Calculated properties

HISS gives an O vacancy with added H near the interface of SiO2 on Si(001) (model 2) (Si side of interface 1, d = 0.8 Å) (remark: one site in one model; the passivant doesn't stay bonded at the defect; includes a wider rearrangement of the stack; the same calculation in HSE06 missed its lab check) an E<sub>t</sub> − E<sub>v</sub> (+1/0), Si of 0.48 eV and an E<sub>t</sub> − E<sub>v</sub> (0/-1), Si of 1.20 eV.